{"formula": "indium bismuthide", "sg": "Pmmn, orthorhombic", "case": "under biaxial strain of -3% in the (001) plane", "xc": "DFT-LDA", "remark": "doubtful: it includes the strain energy of another functional's geometry", "E_strained − E_unstrained [meV per atom]": 7.023}